DFT results

HSE06 gives In2SbI (P63mc, hexagonal) ((0001)-plane biaxial strain: -1%) a computed min. direct gap of 1.196 eV.
When Si3N4 (P63/m) is measured, the static permittivity is 7.9 (β, ceramic, 298 K). GGA-PBEsol predicts that beta-Si3N4 (P63/m) (started as P63/m) has a static dielectric constant of 8.
PET-OMAD-S (machine-learned potential) gives Ge8Se7Te (C2/m, monoclinic) a minimum optical phonon frequency ω_min at the Γ point (imaginary modes negative) of -84.99 cm⁻¹.
GGA-PBEsol gives In (Fm-3m) a D(E) averaged from about 0.2 eV below to about 0.2 eV above E_F of 0.450 states/eV per atom, a ⟨v_F⟩ of 14.69 10⁵ m/s, an elastic stiffness c11 of 44.30 GPa, an elastic stiffness c12 of 45.68 GPa and an elastic stiffness c44 of 9.99 GPa.
GGA-PBE predicts that indium(II) selenide (Pnnm, orthorhombic) (remark: doubtful: it relaxed to a cell whose proportions differ from the given one's by over 8%) has a V/N of 28 Å³ per atom.
PET-OMat-S (machine-learned potential) predicts that Mn3Co3Pt2 (P-4m2, tetragonal) (uniaxial strain ε = +0.5% along [001]) has a V/N of 13 Å³ per atom.
rev-vdW-DF2 gives WMoTe4 (P-6m2, hexagonal) ((0001)-plane biaxial strain: +4.5%) (remark: doubtful) an E_strain of 44.37 meV atom⁻¹.
GGA-PBE predicts that InGaBi2 (R-3m, rhombohedral) has a ΔH_f of 0.1 eV atom⁻¹.
GGA-PBEsol gives LaLuAl2O6 (I-42m, tetragonal) (remark: doubtful) a mean Lu-site bond distance (CN = 4) of 2.277 angstrom.
GGA-PBEsol gives Na3In (Fm-3m) a minimum optical phonon frequency ω_min at the Γ point (imaginary modes negative) of 85.88 cm⁻¹.
PBE+SOC gives zirconium monosulfide (P4/nmm, tetragonal) a D(E) averaged from about 0.2 eV below to about 0.2 eV above E_F of 0.622 states/eV per atom and a ⟨v_F⟩ of 5.360 10⁵ m/s.
GGA-PBEsol predicts that Sc2Ge3Se6 (R3m, rhombohedral) (remark: doubtful: it includes the strain energy of another functional's geometry) has a ΔH_f of -0.9 eV atom⁻¹.
WC predicts that CoCu (P-6m2, hexagonal) has a ΔH_f of 0.2 eV atom⁻¹.
PET-OMat-S (machine-learned potential) predicts that Mo2GaC MAX phase ((11-20)-plane biaxial strain: -3.6%) has a V/N of 13 Å³ per atom.
PBE+D3 gives InGa5Se4S2 (Cm, monoclinic) ((100)-plane biaxial strain: +1.2%) a directionally averaged hole effective mass (harmonic mean) of 0.245 m_0.
GGA-PBEsol predicts that PbZnTe2 (P-4m2, tetragonal) (in the CdZnTe2 lattice) has a nearest-neighbor distance averaged over all atoms of 2.625 angstrom and a mean Pb-site bond distance (CN = 4) of 2.933 angstrom.
PBE+D4 predicts that KLi2F3 (Immm, orthorhombic) (pressurized to 4.5 GPa) has a conduction-band effective mass of 0.66 m_0.
GGA-PBE predicts that wurtzite SiGe (P63mc, hexagonal) has a computed min. direct gap of 0.371 eV.
GGA-PBEsol predicts that PtAgCuAl (Pmmm, orthorhombic) ((001)-plane biaxial strain: +2%) has a longest Ag–neighbour distance in the first coordination sphere of 2.808 angstrom.
AM05 gives SnSi4Ge5 (R3m) (+1% biaxial strain in the (0001) plane) a D(E) averaged from about 0.2 eV below to about 0.2 eV above E_F of 0.037 states/eV per atom.
Experimentally, unstrained GeS (orthorhombic, Pnma) has a band gap of 1.8 eV. GW (G0W0@PBE) predicts that orthorhombic GeS (Pnma) (+2% uniaxial strain along [010]) has a computed E_g of 1.4 eV.
GGA-PBEsol gives cubic perovskite BaNbO3 (Pm-3m) (+1.5% uniaxial strain along [110]) a D(E) averaged from about 0.2 eV below to about 0.2 eV above E_F of 0.255 states/eV per atom.
GFN1-xTB (tight binding) gives Al4SbAs3 (P-43m, cubic) ((001)-plane biaxial strain: +0.75%) a V/N of 23 Å³ per atom.
GGA-PBEsol predicts that rock-salt titanium mononitride (Fm-3m, cubic) ((001)-plane biaxial strain: -1%) has a D(E) averaged from about 0.2 eV below to about 0.2 eV above E_F of 0.394 states/eV per atom, a ⟨v_F⟩ of 7.429 10⁵ m/s, an E_strain of 4.391 meV atom⁻¹ and an average in-plane normal stress (+ tensile, − compressive) of -7.628 GPa.